Calculated properties

Within r²SCAN+rVV10, the reaction O-In(acac)2* + H2O → O-In(OH)(acac)* + Hacac (co-reactant's ligand exchange; following O-H* + In(acac)3 → O-In(acac)2* + Hacac; the grafted In is bonded to one O and one OH of the surface) on SiO$_2$(101) (α-cristobalite, 4.9 single silanols/nm²) (1.63 nm² cell) is found to have a saddle-point distance R(In···O) of the bond formed in the reaction of 2.16 angstrom, a H-O distance at the transition state (a bond that the reaction forms, shorter of two) of 1.08 Å, a H-O distance at the transition state (a bond that the reaction forms, longer of two) of 1.12 Å, a transition-state O-H bond length, shorter of the two bonds broken of 1.32 angstrom, a transition-state O-H bond length, longer of the two bonds broken of 1.39 angstrom and a transition-state In-O bond length, shorter of the two bonds broken of 2.20 angstrom.